Simulation summary

At the rev-vdW-DF2 level, CHNC* on Co(0001) shows a shortest interfacial C–Co bond, adsorbate C to surface Co of 1.85 Å, a shortest interfacial N–Co bond, adsorbate N to surface Co of 2.10 Å, a maximum C–N bond distance in the adsorbate of 1.39 Å and a d(C–H) in the adsorbate of 1.11 Å.

According to rev-vdW-DF2, Al/Co-terminated CoAl(110) with adsorbed CH$_3$N(CH)CCH$_2$ has a shortest interfacial C–Co bond, adsorbate C to surface Co of 1.89 Å, a shortest interfacial C–Al bond, adsorbate C to surface Al of 2.23 Å, a shortest interfacial N–Al bond, adsorbate N to surface Al of 2.46 Å, a maximum C–N bond distance in the adsorbate of 1.47 Å and an internal C-C bond length of the adsorbate of 1.46 Å.